Crystal, Space group, Theory, Result, experimental value
RbSrCl3, "R-3, #148", r2SCAN+rVV10, density 2.63 g/cm³; energy above competing phases 61 meV/atom; cohesive energy 3.97 eV/atom, -
MnSn2, I4/mcm, r2SCAN meta-GGA, density 7.68 g/cm³; cohesive energy 3.23 eV/atom; states at Fermi level 0.36 per eV per atom, -
TiO(SO4), "C2/c, #15", r2SCAN meta-GGA, density 3.17 g/cm³; energy above competing phases -37 meV/atom; cohesive energy 5.31 eV/atom, TiO(SO4) (phase not stated): density 2.96 g/cm³
Zn3Ga2Te6, "C2, #5", r2SCAN meta-GGA, density 5.55 g/cm³; energy above competing phases 12 meV/atom; cohesive energy 2.65 eV/atom, -